Formula & Symmetry & Case & Method & Remark & Result \\
\hline
alpha-Al2O3 & R-3c & Be on Al's site, charge 0, spin 1/2, about C1 symmetry, nucleus: Al with 6 O at 1.86 to 2.00 Å, 2.0 Å from the atom with the most spin & HSE06 & - & e²qQ/h of ²⁷Al 4.07 MHz; η_Q 0.56; ∫(ρ↑ − ρ↓) dV over the atom's Voronoi cell -0.005 electrons; s contribution to the site's PAW-sphere spin magnetisation -0.001 electrons; l = 1 component of the spin population in the atom's PAW sphere -0.003 electrons; d-orbital spin population in the atom's PAW sphere -0.002 electrons \\
GaN & P63mc, #186 & recoiling Ga atom, 192-atom wurtzite supercell at 0 K, primary knock-on atom bound to 4 N, impulse approx. 3° from [10-10] and 59° from aiming at a bonded neighbour, launch line offset 0.6 Å from the N atom 3.7 Å ahead & r²SCAN molecular dynamics & - & maximum PKA displacement at a recoil energy of 35.7 eV 3.65 Å; maximum PKA displacement at a recoil energy of 42.8 eV 5.11 Å; maximum PKA displacement at a recoil energy of 46.9 eV 4.77 Å; maximum PKA displacement at a recoil energy of 51.4 eV 4.82 Å \\
m-ZrO2 & - & Ge(Zr)–V(O) center, charge -1, spin 1/2, on the O site with 3 Zr at a mean 2.09 Å, about C1 symmetry, nucleus: O with 3 Zr at 2.06 to 2.16 Å, 2.76 Å from the atom with the most spin & r²SCAN on HSE06 geometries & - & eQV_zz/h at the ¹⁷O nucleus -1.01 MHz; ∫(ρ↑ − ρ↓) dV over the atom's Voronoi cell 0.017 electrons \\
amorphous gallium zinc oxide with an atomic Ga:Zn ratio of 1:1 & - & H atom (neighbours Zn at 1.54 Å (which has 2 O), Zn at 1.79 Å (4 O); nearest O at 2.26 and 2.61 Å) at an O vacancy holding one H (charge +1; as H on metal; the missing O was bonded to 1 Ga and 3 Zn; nearest metals Zn at 2.0 Å, Zn at 2.0 Å, Ga at 2.1 Å, Zn at 2.1 Å and Ga at 3.2 Å) & HSE06 on r²SCAN geometries & such values missed their lab check, which had only other elements; a learned potential made the glass & C_Q (e²qQ/h) of ²H 0.101 MHz; asymmetry parameter η of the electric field gradient tensor 0.05 \\